Computed values

[DFT-PBE] WSSe, two-dimensional crystal, strained -2% along both in-plane axes (remark: doubtful): ionization potential (IP) = 4.97 eV
[DFT-PBE] ordered Sc0.75In0.25N [C2/m, #12], (001) in-plane biaxial strain of +1.5%: average volume per atom = 12.2 Å³ per atom